ScTi2Mn (space group P4/nmm) by r²SCAN (remark: the magnetic order is undecided) => highest magnetic moment on any atom 0.64 Bohr magnetons, magnetisation μ0M 0.37 T, absolute spin polarisation at the Fermi level 56 %